## amorphous In-Zn-O with In:Zn = 1:1, O atom (bonded to 2 In and 2 Zn; 2.63 Å from the defect) at an O vacancy (charge 0; the missing O was bonded to 4 In; nearest metals In at 1.9 Å, In at 2.1 Å, In at 2.2 Å, In at 2.4 Å and Zn at 3.5 Å)
DFT-r2SCAN results
remark: such values missed their lab check; a learned potential made the glass; it may ionize in a larger cell
¹⁷O quadrupole coupling C_Q (eQV_zz/h): -2.72 MHz
η (EFG): 0.74

## BN (F-43m), C on N's site, charge 0, spin 1/2, about C3v symmetry, nucleus: B with 4 N at 1.56 to 1.58 Å, 4.03 Å from the atom with the most spin, mean of 3 alike
r²SCAN on HSE06 geometries results
remark: in a test radical the isotropic part was over 25% off the all-electron value
isotropic ¹¹B hyperfine coupling constant: 3.33 MHz
dipolar hyperfine coupling T of ¹¹B (A∥ = a_iso + 2T): 1.78 MHz

## CH3NH adsorbate on Ru(10-15)
RPBE//rev-vdW-DF2 results
remark: the same calculation in rev-vdW-DF2 missed its lab check
E_form (ref. CH4(g), NH3(g), H2(g)): 0.33 eV

## bare TiN(100), F atom (bonded to Mo; 2.7 Å above the adsorbate-free surface's top heavy atom) of intact adsorbed MoF6, coverage 0.86 per nm²
r²SCAN ΔSCF on r²SCAN+rVV10 geometries results
remark: its lab check passed, but had no case like this
F 1s binding energy (referenced to the Fermi level, calibrated to one measured line): 683.29 eV